Simulation summary

a-B0.7La0.3O1.09N0.27 on top of GaN
functional: r²SCAN with hybrid band edges
remark: a learned potential made the glass; this method failed a lab check: barrier for electrons
conduction band offset (CBO, B0.7La0.3O1.09N0.27 relative to GaN): 2.882 eV